Computed values

gas-phase reaction SeH(NEtMe) → SeH(NHMe) + C2H4
functional: PBE0-D3(BJ)
size of the imaginary frequency along the reaction coordinate at the transition state: 1246 cm⁻¹
breaking C-H bond length in the transition state: 1.673 Å
breaking N-C bond length in the transition state: 1.544 Å
interatomic distance between nitrogen and hydrogen in the transition state, for the bond that forms: 1.162 Å

gas-phase reaction SiHMe(OEt)2 → SiH2Me(OEt) + MeCHO
functional: PBE0-D3(BJ)
size of the imaginary frequency along the reaction coordinate at the transition state: 452 cm⁻¹
breaking C-H bond length in the transition state: 1.477 Å
breaking Si-O bond length in the transition state: 2.113 Å
interatomic distance between silicon and hydrogen in the transition state, for the bond that forms: 1.604 Å

gas-phase reaction WHCl3 → WCl2 + HCl
functional: PBE0-D3(BJ)
size of the imaginary frequency along the reaction coordinate at the transition state: 450 cm⁻¹
breaking W-H bond length in the transition state: 2.548 Å
breaking W-Cl bond length in the transition state: 2.573 Å
interatomic distance between chlorine and hydrogen in the transition state, for the bond that forms: 1.310 Å

the gas-phase reaction SiHMe(OEt)2 + H2O → SiH(OH)(OEt)2 + CH4
functional: PBE0-D3(BJ)
size of the imaginary frequency along the reaction coordinate at the transition state: 1234 cm⁻¹
breaking O-H bond length in the transition state: 1.260 Å
breaking Si-C bond length in the transition state: 2.168 Å
interatomic distance between carbon and hydrogen in the transition state, for the bond that forms: 1.342 Å
interatomic distance between silicon and oxygen in the transition state, for the bond that forms: 1.864 Å

gas-phase reaction Al(CH3)ClI → AlI + CH3Cl
functional: PBE0-D3(BJ)
size of the transition state's single imaginary frequency: 770 cm⁻¹
Al-Cl bond length in the transition state (breaking bond): 2.303 Å
Al-C bond length in the transition state (breaking bond): 2.715 Å
C-Cl separation at the saddle point for the nascent bond: 2.254 Å

gas-phase reaction Sb(OMe)3 + NH3 → Sb(NH2)(OMe)2 + MeOH
functional: PBE0-D3(BJ)
size of the imaginary frequency along the reaction coordinate at the transition state: 909 cm⁻¹
breaking N-H bond length in the transition state: 1.207 Å
breaking Sb-O bond length in the transition state: 2.287 Å
interatomic distance between oxygen and hydrogen in the transition state, for the bond that forms: 1.279 Å
interatomic distance between antimony and nitrogen in the transition state, for the bond that forms: 2.165 Å

gas-phase reaction Cu(NMe2) → CuH + MeN=CH2
functional: PBE0-D3(BJ)
size of the imaginary frequency along the reaction coordinate at the transition state: 989 cm⁻¹
breaking C-H bond length in the transition state: 1.488 Å
breaking Cu-N bond length in the transition state: 1.975 Å
interatomic distance between copper and hydrogen in the transition state, for the bond that forms: 1.641 Å

gas-phase reaction Si(nPr)4 → SiH(nPr)3 + propene
functional: PBE0-D3(BJ)
size of the imaginary frequency along the reaction coordinate at the transition state: 789 cm⁻¹
breaking C-H bond length in the transition state: 1.434 Å
breaking Si-C bond length in the transition state: 2.292 Å
interatomic distance between silicon and hydrogen in the transition state, for the bond that forms: 1.622 Å

gas-phase reaction Mo(N(CH3)2)4 → Mo(CH3NCH2)(N(CH3)2)2 + HN(CH3)2
functional: PBE0-D3(BJ)
size of the transition state's single imaginary frequency: 1478 cm⁻¹
C-H bond length in the transition state (breaking bond): 1.512 Å
Mo-N bond length in the transition state (breaking bond): 2.112 Å
N-H separation at the saddle point for the nascent bond: 1.292 Å

gas-phase reaction SiH3(NsBu2) + H2O → SiH2(NsBu2)(OH) + H2
functional: PBE0-D3(BJ)
size of the imaginary frequency along the reaction coordinate at the transition state: 1154 cm⁻¹
breaking O-H bond length in the transition state: 1.126 Å
breaking Si-H bond length in the transition state: 1.765 Å
forming H-H bond length in the transition state: 1.133 Å
interatomic distance between silicon and oxygen in the transition state, for the bond that forms: 1.896 Å

gas-phase reaction BiPh3 + HF → BiPh2F + C6H6
functional: PBE0-D3(BJ)
size of the imaginary frequency along the reaction coordinate at the transition state: 649 cm⁻¹
breaking F-H bond length in the transition state: 1.292 Å
breaking Bi-C bond length in the transition state: 2.478 Å
interatomic distance between carbon and hydrogen in the transition state, for the bond that forms: 1.258 Å
interatomic distance between bismuth and fluorine in the transition state, for the bond that forms: 2.538 Å

the gas-phase reaction Sc(OiPr)3 + H2O → Sc(OH)(OiPr)2 + iPrOH
functional: PBE0-D3(BJ)
size of the imaginary frequency along the reaction coordinate at the transition state: 917 cm⁻¹
breaking O-H bond length in the transition state: 1.201 Å
breaking Sc-O bond length in the transition state: 2.078 Å
interatomic distance between oxygen and hydrogen in the transition state, for the bond that forms: 1.230 Å
interatomic distance between scandium and oxygen in the transition state, for the bond that forms: 2.119 Å

gas-phase reaction In(iPr)3 → InH(iPr)2 + propene
functional: PBE0-D3(BJ)
size of the imaginary frequency along the reaction coordinate at the transition state: 918 cm⁻¹
breaking C-H bond length in the transition state: 1.654 Å
breaking In-C bond length in the transition state: 2.402 Å
interatomic distance between indium and hydrogen in the transition state, for the bond that forms: 1.883 Å

gas-phase reaction ZnCl2 + H2O → ZnCl(OH) + HCl
functional: ωB97M-V
size of the imaginary frequency along the reaction coordinate at the transition state: 297 cm⁻¹
breaking O-H bond length in the transition state: 1.510 Å
breaking Zn-Cl bond length in the transition state: 2.613 Å
interatomic distance between chlorine and hydrogen in the transition state, for the bond that forms: 1.381 Å
interatomic distance between zinc and oxygen in the transition state, for the bond that forms: 1.829 Å

gas-phase reaction Hf(MeCp)2Me(OMe) + NH3 → Hf(MeCp)2(NH2)(OMe) + CH4
functional: PBE0-D3(BJ)
size of the imaginary frequency along the reaction coordinate at the transition state: 1308 cm⁻¹
breaking N-H bond length in the transition state: 1.318 Å
breaking Hf-C bond length in the transition state: 2.568 Å
interatomic distance between carbon and hydrogen in the transition state, for the bond that forms: 1.381 Å
interatomic distance between hafnium and nitrogen in the transition state, for the bond that forms: 2.303 Å

the gas-phase reaction Ir(C5Me5)(chd) + H2 → IrH(chd) + C5Me5H, chd: 1,3-cyclohexadiene
functional: PBE0-D3(BJ)
size of the imaginary frequency along the reaction coordinate at the transition state: 609 cm⁻¹
internuclear distance of the partially broken H-H bond in the activated complex: 1.762 Å
breaking Ir-C bond length in the transition state: 2.527 Å
interatomic distance between carbon and hydrogen in the transition state, for the bond that forms: 1.682 Å
interatomic distance between iridium and hydrogen in the transition state, for the bond that forms: 1.591 Å